{"formula": "Y6Ir3CoNi2Zn3", "sg": "Imm2", "case": "-2.25% uniaxial strain along [001], other dimensions held", "xc": "r2SCAN", "⟨dNN⟩ [Å]": 2.608, "shortest Y–neighbor distance in the first coordination shell [Å]": 2.811, "largest Y–ligand distance in the first coordination shell [Å]": 3.529}